When hexagonal Pt₃Tl in P6₃/mmc is calculated with DFT-r2SCAN, the shear modulus μ is 35 GPa and the elastic modulus is 99 GPa.